Simulation summary

compound  symmetry  case  functional  remark  result
O₄TiV  Pmma  (001) slab, 9.4 Å thick film  DFT (PBEsol)  -  E_vac − EF 4.69 eV
Ag₅Cu₃  I4mm  -  EAM (force field)  -  Voigt–Reuss–Hill shear modulus 40.66 GPa; E_Hill 110.3 GPa; C11 163.1 GPa; C12 119.7 GPa; C13 111.2 GPa; C33 151.2 GPa
CoGeO₆Tl₂  R3  Si on the Tl site (site 2 of 2), 1/8 substitution  hybrid DFT (HSE06)  doubtful: it includes the strain energy of another functional's geometry  ΔE_sub -4.26 eV
Chevrel-phase Mo₃Te₄  -  Au on the Mo site, 1/12 substitution  optB88-vdW  doubtful: it includes the strain energy of another functional's geometry  ΔE_sub 1.04 eV
NiCuIn3  P3m1  neutral Cu-on-Ni antisite, 30-atom cell, from the pure elements  optPBE-vdW  doubtful: it includes the strain energy of another functional's geometry  formation enthalpy 0.78 eV
Ge₂IrPd  Pmn2₁  (100) slab, 5.4 Å thick film  HISS+SOC  -  E_vac − EF 4.78 eV
ClO₂Rb  Cmcm  -  hybrid DFT (HSE06)  -  lattice constant a 6.364 Å; lattice parameter b 6.668 Å; c lattice constant 7.906 Å; density 3.028 g/cc; average nearest-neighbour interatomic distance 1.911 Å; mean nearest-neighbour (NN) distance of chlorine for a coordination number of 2 1.553 Å
Au₂Bi₃  P6₃/mmc  -  DFT (r2SCAN)  doubtful  DOS within ~0.2 eV of EF 0.447 states/eV per atom
Ba2MgMoO6  Fm-3m  Sb substituting for Mg, 1 in 4  mBJ  -  total spin magnetic moment of the cell 3 μB; maximum spin magnetic moment on a single atom 0.872 μB
Ti2NbB4  Immm  Zr substituting for Nb, 1 in 5  optB88-vdW  -  DOS within ~0.4 eV of EF 0.343 states/eV per atom
Co₂NiRu₂Si₁₀  C2/m  (110) slab, 9.1 Å thick film  DFT (r2SCAN)  -  specific surface energy 1.84 J/m²
Fe₆Ge₆Mn  P6/mmm  -  DFT (r2SCAN)  doubtful  C44 51.45 GPa; Poisson's ratio (Hill) 0.256; longitudinal sound speed in the polycrystalline material 5.362 km s⁻¹; S-wave velocity of the polycrystalline material 3.070 km s⁻¹; Debye temperature from elastic constants 425.6 K
Au₂Si₂Y  I4/mmm  Sb on the Si site, 1/10 substitution  DFT (r2SCAN)  -  DOS within ~0.4 eV of EF 0.215 states/eV per atom
Y6N5F  C2/m  (010) surface, 15.5 Å film  optPBE-vdW  -  E_vac − EF 3.23 eV
Au₂Ga₂Sb  P6₃/mmc  neutral Au antisite on the Sb site, 30-atom host supercell, chemical potentials taken from the elemental phases  r2SCAN+SOC  -  formation enthalpy 0.00 eV
As₂Ga₅N₂Sb  R3m  Sn on the As site (site 1 of 2), 1/8 substitution  hybrid DFT (HSE06)  doubtful: it includes the strain energy of another functional's geometry  ΔE_sub 2.01 eV